Calculated properties

At the r²SCAN level, a (100)-oriented surface of orthorhombic In$_{2}$AlAs$_{2}$Sb (space group Imm2, no. 44) (film thickness 8.5 Å) shows a nearest-neighbor distance averaged over all atoms of 2.576 Å, a slab thickness d between the centres of the outermost atoms of 7.072 Å and a shortest interatomic distance of 2.429 Å.

According to PBE, a (100)-oriented surface of tetragonal PbSrNb$_{2}$O$_{6}$ (lead strontium niobium oxide) (space group I-42m, no. 121) (film thickness 5.7 Å) has a nearest-neighbor distance averaged over all atoms of 2.029 Å, a slab thickness d between the centres of the outermost atoms of 5.864 Å and a shortest interatomic distance of 1.844 Å.

At the PBE level, a (11-20)-oriented surface of trigonal In$_{2}$BAs$_{3}$ (space group P3m1, no. 156) (film thickness 8.1 Å) shows a nearest-neighbor distance averaged over all atoms of 2.354 Å, a slab thickness d between the centres of the outermost atoms of 7.212 Å and a shortest interatomic distance of 2.043 Å.

At the PBE level, a (11-20)-oriented surface of trigonal In$_{2}$GaSbAs$_{2}$ (space group P3m1, no. 156) (film thickness 8.8 Å) shows a nearest-neighbor distance averaged over all atoms of 2.604 Å, a slab thickness d between the centres of the outermost atoms of 7.200 Å and a shortest interatomic distance of 2.466 Å.

According to PBE, a (100)-oriented surface of orthorhombic TiSnAs$_{2}$Te$_{2}$ (space group Imm2, no. 44) (film thickness 7.3 Å) has a nearest-neighbor distance averaged over all atoms of 2.673 Å, a slab thickness d between the centres of the outermost atoms of 7.024 Å and a shortest interatomic distance of 2.439 Å.

At the PBE level, cubic W-Au compound WAu (space group Pm-3m, no. 221) shows a nearest-neighbor distance averaged over all atoms of 2.799 Å, a lattice parameter a of 3.232 Å, a mean interatomic distance between tungsten and its 8 nearest neighbouring atoms of 2.799 Å and a mean interatomic distance between gold and its 8 nearest neighbouring atoms of 2.799 Å.

At the PBE+D3(BJ) level, a two-dimensional crystal of monoclinic ordered W$_{0.5}$Mo$_{0.5}$S$_{2}$ (space group Pm, no. 6) (2 ML) shows a nearest-neighbor distance averaged over all atoms of 2.403 Å, a separation of the outermost nuclei along the surface normal of 9.190 Å and a mean spacing of neighbouring layers of 6.047 Å.

At the r2SCAN+D3(BJ) level, a two-dimensional crystal of monoclinic NbSnS$_{3}$Se (space group Cm, no. 8) (1 layer thick) shows a nearest-neighbor distance averaged over all atoms of 2.476 Å, a separation of the outermost nuclei along the surface normal of 3.218 Å, a lattice parameter a of 3.594 Å and a b lattice parameter of 13.11 Å.

According to PBE, a (100)-oriented surface of monoclinic CoNiSi$_{2}$ (cobalt nickel silicide) (space group P2$_{1}$, no. 4) (film thickness 8.9 Å) has a nearest-neighbor distance averaged over all atoms of 2.272 Å, a slab thickness d between the centres of the outermost atoms of 7.926 Å and a shortest interatomic distance of 2.216 Å.

At the PBEsol level, a (11-20)-oriented surface of hexagonal HfMoN$_{2}$ (hafnium molybdenum nitride) (space group P-6m2, no. 187) (film thickness 8.8 Å) shows a nearest-neighbor distance averaged over all atoms of 2.105 Å, a slab thickness d between the centres of the outermost atoms of 7.495 Å and a shortest interatomic distance of 2.000 Å.

At the PBEsol level, a (110)-oriented surface of cubic ordered Ba$_{0.75}$Sr$_{0.25}$ (space group Fm-3m, no. 225) (film thickness 10.3 Å) shows a nearest-neighbor distance averaged over all atoms of 4.122 Å, a slab thickness d between the centres of the outermost atoms of 6.905 Å and a shortest interatomic distance of 4.065 Å.

According to PBEsol, a (0001)-oriented surface of hexagonal Cr-Sn compound CrSn$_{2}$ (space group P6$_{2}$22, no. 180) (film thickness 9.9 Å) has a nearest-neighbor distance averaged over all atoms of 2.782 Å, a slab thickness d between the centres of the outermost atoms of 7.665 Å and a shortest interatomic distance of 2.723 Å.

At the PBE level, a (010)-oriented surface of orthorhombic Ti-W compound TiW (space group Cmmm, no. 65) (film thickness 9.1 Å) shows a nearest-neighbor distance averaged over all atoms of 2.682 Å, a slab thickness d between the centres of the outermost atoms of 6.851 Å and a shortest interatomic distance of 2.619 Å.

At the PBEsol level, the (001) surface of Nb4CrN5 (space group I4/mmm) (11.0 Å film) (remark: not the ground state) shows a nearest-neighbor distance averaged over all atoms of 2.124 Å, a slab thickness d between the centres of the outermost atoms of 9.040 Å and a shortest interatomic distance of 2.054 Å.

At the PBEsol level, a (100)-oriented surface of orthorhombic ordered W$_{0.5}$Mo$_{0.5}$ (space group Cmmm, no. 65) (film thickness 11.0 Å) shows a nearest-neighbor distance averaged over all atoms of 2.657 Å, a slab thickness d between the centres of the outermost atoms of 9.137 Å and a shortest interatomic distance of 2.609 Å.

According to PBEsol, a (010)-oriented surface of monoclinic BaAg$_{2}$HfO$_{4}$ (barium silver hafnium oxide) (space group C2/m, no. 12) (film thickness 6.8 Å) has a nearest-neighbor distance averaged over all atoms of 2.063 Å, a slab thickness d between the centres of the outermost atoms of 5.587 Å and a shortest interatomic distance of 1.941 Å.